Simulation summary

formula, functional, VBO (film relative to the substrate) [eV], CBO (film relative to the substrate) [eV]
"cubic ZnSe(110)/rhombohedral CdCN₂(011̄2), fit 2", r2SCAN+rVV10 with HSE06 band edges, -0.0904, -1.35
cubic NaCl(100)/cubic LaP(100), r2SCAN+rVV10 with HSE06 band edges, -3.97, 2.64
"tetragonal MgF₂(110)/olivine-type Ca₂GeO₄(101), fit 2", r2SCAN+rVV10 with HSE06 band edges, -4.06, 0.120
antifluorite Na₂Te(111)/orthorhombic SrCaSi(100), r2SCAN+rVV10 with HSE06 band edges, -2.07, -0.195
"cubic GaP(110)/chalcopyrite CaGeN₂(110), fit 2", r2SCAN+rVV10 with HSE06 band edges, 0.869, -0.928
"cubic ZnSe(110)/stannite Ag₂ZnSnS₄(103), fit 3", r2SCAN+rVV10 with HSE06 band edges, -0.177, 0.840
"F-43m ZnS(110) on Immm K2PtS2(001), fit 3", r2SCAN+rVV10 with HSE06 band edges, -3.09, -2.09
cubic NaCl(110)/cubic CrN(100), r2SCAN+rVV10 with HSE06 band edges, -3.44, 1.63
rhombohedral CuAlO₂(011̄2)/double perovskite Ca₃WO₆(001), r2SCAN+rVV10 with HSE06 band edges, 1.77, 0.647
cubic PbS(100)/cubic NaBr(100), r2SCAN+rVV10 with HSE06 band edges, 2.74, -2.16
cubic KBr(100)/rhombohedral Y₆WO₁₂(112̄0), r2SCAN+rVV10 with HSE06 band edges, -0.810, 0.290
P3121 BeF2(10-10) on P63mc MgTe(10-10), r2SCAN+rVV10 with HSE06 band edges, -6.69, 1.26
cubic CaO(100)/rhombohedral AlF₃(011̄2), r2SCAN+rVV10 with HSE06 band edges, 8.18, 2.75
P63mc ZnO(11-20) on I-42d CuAlS2(101), r2SCAN+rVV10 with HSE06 band edges, -1.48, -2.09
γ-Li₃PO₄(100)/4H SiC(101̄0), r2SCAN+rVV10 with HSE06 band edges, -3.11, 1.71
cubic GaP(110)/cubic LaAlO₃(110), r2SCAN+rVV10 with HSE06 band edges, 3.40, 0.747